Simulation summary

With HSE06, we obtain for the (V_O + F) complex near the SiO2/Si0.5Ge0.5(001) interface, Si0.5Ge0.5 relaxed (0.0 Å into the amorphous SiO2 from interface 1) (remark: one site in one model; its depth differs with its charge; this method missed its lab check) a transition level above valence band of Si0.5Ge0.5 (+1/-1) of 0.50 eV.